crystal, space group, system, functional, remark, result
NiAs-type BaO, -, (10-10) in-plane biaxial strain of -2%, DFT-PBEsol, doubtful: two programs disagree under PBEsol, directionally averaged hole effective mass (harmonic mean) 0.764 m₀
CdAlF5 (cadmium aluminum fluoride), "Immm, no. 71", -, TM, doubtful, directionally averaged hole effective mass (harmonic mean) 4.168 m₀
CdPbSTe, "R3m, no. 160", -, DFT-r2SCAN, -, directionally averaged hole effective mass (harmonic mean) 0.329 m₀
MgC4O4, "I4_1/amd, no. 141", -, MS0, -, directionally averaged hole effective mass (harmonic mean) 3.299 m₀
Sr2TeCl2, "P-3m1, no. 164", -, HLE16, doubtful, directionally averaged hole effective mass (harmonic mean) 1.277 m₀
NaGaO2 (sodium gallium oxide), "R-3m, no. 166", -, DFT-PBEsol, doubtful, directionally averaged hole effective mass (harmonic mean) 1.259 m₀
C10H4O2S4, "P-1, no. 2", -, r2SCAN+D3(BJ), doubtful, directionally averaged hole effective mass (harmonic mean) 3.163 m₀
Ti2N2O, Cmc21, -, PBEsol+U, -, directionally averaged hole effective mass (harmonic mean) 2.148 m₀
C16H11BrO, "P2_1/c, no. 14", P = 2 GPa, TASK, -, directionally averaged hole effective mass (harmonic mean) 3.240 m₀
C6H3F3, "C2/c, no. 15", -, rVV10, doubtful, directionally averaged hole effective mass (harmonic mean) 5.013 m₀
SrPdSb2O6, R3, -, DFT-PBEsol, doubtful, directionally averaged hole effective mass (harmonic mean) 5.487 m₀
K6ZnCdH10, I-42m, -, DFT-r2SCAN, -, directionally averaged hole effective mass (harmonic mean) 2.179 m₀
BeO2 (beryllium oxide), "Pa-3, no. 205", -, TM, doubtful, directionally averaged hole effective mass (harmonic mean) 1.071 m₀
Na2YScTe4, P2/m, -, DFT-PBEsol, -, directionally averaged hole effective mass (harmonic mean) 0.286 m₀; polycrystalline shear modulus in the Voigt-Reuss-Hill approximation 20.16 GPa; Hill-averaged Young's modulus 50.42 GPa; polycrystalline Poisson's ratio ν (Hill average) 0.250; longitudinal wave velocity of the polycrystalline aggregate 3.524 km/s
SnGeSi2O8, "Pm, no. 6", at the lattice parameters of TiGeSi2O8, DFT-PBEsol, -, directionally averaged hole effective mass (harmonic mean) 1.338 m₀
cubic BaZrO3, Pm-3m, "-3% biaxial strain in the (110) plane, other dimensions held", TM, doubtful, directionally averaged hole effective mass (harmonic mean) 1.248 m₀